Computed values

* Ti2CuAl9 (space group P-3m1): PET-OMat-S (machine-learned potential) formation energy per atom -0.25 eV per atom
* ZnCdC2N4 (space group R-3m), 1 + 1 superlattice: DFT (PBEsol) ε(0) 15.8
* antimonselite (Sb2Se3), -3% biaxial strain in the (010) plane: PBEsol+D3(BJ) computed band-gap energy 0.75 eV [observed: unstrained Sb2Se3 (orthorhombic, Pnma): band gap 1.2 eV]
* Sr3CaHg2Ge2 (space group P-4m2): SCAN formation energy per atom -0.68 eV per atom
* LaPd5Sn2 (space group I4/mmm): vdW-DF-C09 (remark: doubtful: it includes the strain energy of another functional's geometry) formation energy per atom -0.54 eV per atom
* Sn4SSeTe2 (space group R-3m), on the lattice of Pb4SSeTe2: PET-MAD-S 1.6 (machine-learned potential) (remark: without LO-TO splitting) maximum zone-center phonon frequency (no LO-TO splitting) 177 1/cm
* VW (space group Fd-3m), +0.75% biaxial strain in the (111) plane: LDA (VWN) computed band-gap energy 0.00 eV
* SbPTeSe2 (space group Cm): r2SCAN+D3(BJ) frequency of the highest optical mode at Γ in the computed cell 349.2 1/cm